Task: estimate the PBEsol result for Li5SbO5 (space group C2/m) (on the lattice of Li5BiO5) (remark: doubtful).
Answer: directionally averaged hole effective mass (harmonic mean) 2.601 m₀

Task: estimate the RPA@r2SCAN result for ZrMoSi<sub>2</sub>C<sub>4</sub> (space group P3m1) (P3m1 ordering, 20% unlike pairs).
Answer: energy relative to the P3m1 ordering with 40% unlike pairs -93.91 meV/atom

Task: estimate the RPA@r2SCAN result for ZrV<sub>2</sub>C<sub>2</sub> (space group Immm).
Answer: formation enthalpy -0.7 eV/atom

Q: What does SCAN+rVV10 give for InB<sub>4</sub>PSb<sub>4</sub> (space group I-4)?
A: The formation enthalpy is 0.3 eV/atom.